{"formula": "C3I6", "sg": "P-1", "xc": "SOGGA", "mean electron mass [electron masses]": 0.94}
{"formula": "Cs2PdO2", "sg": "Immm", "xc": "LMBJ", "mean electron mass [electron masses]": 1.23}
{"formula": "La3CuGeS7", "sg": "P63", "case": "lattice fixed to that of La3CuPbS7", "xc": "HSE06", "mean electron mass [electron masses]": 0.88}
{"formula": "C18H10Cl2", "sg": "P-1", "case": "pressure: 2 GPa", "xc": "TASK", "remark": "doubtful", "mean electron mass [electron masses]": 4.60}
{"formula": "ordered CsMg0.5Zn0.5P", "sg": "P-4m2", "xc": "r²SCAN", "mean electron mass [electron masses]": 0.28}
{"formula": "Mg2HfGeO6", "sg": "R3", "case": "uniaxial [0001] strain of +2.4%", "xc": "PBEsol", "mean electron mass [electron masses]": 0.44}
{"formula": "YLuH2O2S2", "sg": "Pm", "case": "(001) biaxial strain, ε = +1.2%", "xc": "r²SCAN", "mean electron mass [electron masses]": 1.35}
{"formula": "ilmenite-type MgGeO3", "case": "uniaxial [1-100] strain of -1%", "xc": "AM05", "mean electron mass [electron masses]": 0.33}
{"formula": "C7H4BrNS", "sg": "P21", "xc": "HSE06+D3", "mean electron mass [electron masses]": 2.51}
{"formula": "Sn5Ge3O8", "sg": "P4mm", "case": "+1.5% biaxial strain in the (001) plane", "xc": "r²SCAN", "mean electron mass [electron masses]": 0.26}
{"formula": "NaIn2Br3", "sg": "C2/m", "case": "C2 order with 50% unlike pairs", "xc": "EV93", "mean electron mass [electron masses]": 0.47}
{"formula": "ordered Sr0.5Ca0.5Y2O4", "sg": "F-43m", "case": "ε_biax = -2.4% in the (001) plane, all other strains zero", "xc": "r²SCAN", "mean electron mass [electron masses]": 0.69}
{"formula": "SrTiV2O8", "sg": "P-3", "case": "lattice fixed to that of SrGeV2O8", "xc": "r²SCAN", "mean electron mass [electron masses]": 1.50}
{"formula": "ordered Bi2Se2Te0.5S0.5", "sg": "C2/m", "xc": "rev-vdW-DF2", "remark": "doubtful: the gap is so narrow that the bands may be inverted", "mean electron mass [electron masses]": 0.12}
{"formula": "nitronium nitrate (N2O5)", "sg": "P63/mmc", "case": "pressure: 1 GPa", "xc": "r2SCAN+D4", "mean electron mass [electron masses]": 7.85}
{"formula": "SrTl2MoWO8", "sg": "R3m", "xc": "PBEsol", "mean electron mass [electron masses]": 1.76}
{"formula": "K2Ga2As3", "sg": "P21/c", "case": "+0.75% uniaxial strain along [100]", "xc": "r²SCAN", "mean electron mass [electron masses]": 0.19}
{"formula": "Cs2LiAlH6", "sg": "Fm-3m", "case": "lattice fixed to that of Rb2LiAlH6", "xc": "HSE06", "mean electron mass [electron masses]": 0.44}
{"formula": "CuGaSi2O6", "sg": "R3", "case": "(0001) biaxial strain, ε = +2%", "xc": "r²SCAN", "mean electron mass [electron masses]": 0.36}
{"formula": "C8H6S2", "sg": "P21/c", "case": "uniaxial ε_[001] = +1.5%, ε_⊥ = 0", "xc": "SCC-DFTB+LJ (tight binding)", "mean electron mass [electron masses]": 7.73}
{"formula": "BaCa5ZrO8", "sg": "Immm", "case": "lattice fixed to that of BaSr5ZrO8", "xc": "PBEsol", "mean electron mass [electron masses]": 0.44}
{"formula": "MgZn5S3Te3", "sg": "P3m1", "case": "uniaxial ε_[11-20] = +1.5%, ε_⊥ = 0", "xc": "PBEsol", "mean electron mass [electron masses]": 0.13}
{"formula": "cubic CaSiO3 perovskite", "sg": "Pm-3m", "case": "at 6 GPa", "xc": "AM05", "mean electron mass [electron masses]": 0.41}
{"formula": "C7H4Cl2O", "sg": "P21", "case": "(001) biaxial strain, ε = -1.5%", "xc": "r2SCAN+D3(BJ)", "mean electron mass [electron masses]": 2.97}
{"formula": "GaAl2B2P5", "sg": "R3m", "xc": "r2SCAN+D3(BJ)", "mean electron mass [electron masses]": 0.39}
{"formula": "HfSn4Se10", "sg": "P-3m1", "xc": "LDA", "mean electron mass [electron masses]": 0.39}
{"formula": "C14H16N2S6", "sg": "P-1", "case": "pressure: 4 GPa", "xc": "LAK", "mean electron mass [electron masses]": 1.36}
{"formula": "Ag2LaSbTe3S", "sg": "Pm", "case": "lattice fixed to that of Na2LaSbTe3S", "xc": "AM05", "remark": "doubtful", "mean electron mass [electron masses]": 0.32}
{"formula": "CaSnC2O6", "sg": "R-3", "xc": "MGGAC", "mean electron mass [electron masses]": 1.18}
{"formula": "Sr2CaI6", "sg": "C2/m", "xc": "r2SCAN+D3(BJ)", "remark": "doubtful", "mean electron mass [electron masses]": 0.62}
{"formula": "NaLa2TaO6", "sg": "P21/c", "case": "+4.5% shear strain between [010] and [001]", "xc": "PBEsol", "remark": "doubtful", "mean electron mass [electron masses]": 1.75}
{"formula": "MnZnGa4O8", "sg": "F-43m", "case": "ε_biax = +2% in the (111) plane, all other strains zero", "xc": "r²SCAN", "mean electron mass [electron masses]": 0.24}